{"formula": "MnSrLi2Br6", "sg": "R3", "xc": "r2SCAN+U+rVV10", "effective DOS Nv (T = 300 K) [cm⁻³]": 5.5e+20, "ΔE to next VB (same spin) [eV]": 0.00, "splitting between the highest spin-up and highest spin-down valence states [eV]": 0.36}
{"formula": "Sn4BiGd3O14", "sg": "R-3m", "xc": "DFT-r2SCAN", "effective DOS Nv (T = 300 K) [cm⁻³]": 2.2e+20, "ΔE to next VB (same spin) [eV]": 0.10, "splitting between the highest spin-up and highest spin-down valence states [eV]": 0.05}
{"formula": "PuScSrO6", "sg": "P-31c", "xc": "DFT-r2SCAN", "effective DOS Nv (T = 300 K) [cm⁻³]": 9.8e+19, "ΔE to next VB (same spin) [eV]": 0.08, "splitting between the highest spin-up and highest spin-down valence states [eV]": 0.12}
{"formula": "Mo2PuNaO8", "sg": "I-4", "xc": "DFT-r2SCAN", "effective DOS Nv (T = 300 K) [cm⁻³]": 1.5e+21, "ΔE to next VB (same spin) [eV]": 0.27, "splitting between the highest spin-up and highest spin-down valence states [eV]": 2.85}
{"formula": "LaO2", "sg": "P-1", "xc": "DFT-r2SCAN", "effective DOS Nv (T = 300 K) [cm⁻³]": 6.9e+19, "ΔE to next VB (same spin) [eV]": 0.10, "splitting between the highest spin-up and highest spin-down valence states [eV]": 0.16}
{"formula": "Ba3YGa2O8", "sg": "C2/m", "xc": "DFT-r2SCAN", "effective DOS Nv (T = 300 K) [cm⁻³]": 2.7e+20, "ΔE to next VB (same spin) [eV]": 0.00, "splitting between the highest spin-up and highest spin-down valence states [eV]": 0.01}
{"formula": "Sn2TiTlCl8", "sg": "P-1", "xc": "r2SCAN+U+rVV10", "effective DOS Nv (T = 300 K) [cm⁻³]": 2e+20, "ΔE to next VB (same spin) [eV]": 0.75, "splitting between the highest spin-up and highest spin-down valence states [eV]": 0.71}
{"formula": "Bi2FeCrO6", "sg": "R3", "xc": "r2SCAN+U", "effective DOS Nv (T = 300 K) [cm⁻³]": 9.9e+19, "ΔE to next VB (same spin) [eV]": 0.19, "splitting between the highest spin-up and highest spin-down valence states [eV]": 0.67}
{"formula": "SmCe2Na3S6", "sg": "C2/m", "xc": "DFT-r2SCAN", "effective DOS Nv (T = 300 K) [cm⁻³]": 1.4e+21, "ΔE to next VB (same spin) [eV]": 0.00, "splitting between the highest spin-up and highest spin-down valence states [eV]": 2.03}
{"formula": "VLiNa2Cl6", "sg": "R3", "xc": "r2SCAN+U", "effective DOS Nv (T = 300 K) [cm⁻³]": 6.7e+20, "ΔE to next VB (same spin) [eV]": 0.01, "splitting between the highest spin-up and highest spin-down valence states [eV]": 0.90}
{"formula": "V2MnTeO7", "sg": "P-1", "xc": "r2SCAN+U", "effective DOS Nv (T = 300 K) [cm⁻³]": 2.7e+20, "ΔE to next VB (same spin) [eV]": 0.07, "splitting between the highest spin-up and highest spin-down valence states [eV]": 1.94}
{"formula": "Ni(NO3)2·4H2O", "sg": "P-1", "xc": "r2SCAN+U+rVV10", "effective DOS Nv (T = 300 K) [cm⁻³]": 1.9e+20, "ΔE to next VB (same spin) [eV]": 0.12, "splitting between the highest spin-up and highest spin-down valence states [eV]": 0.30}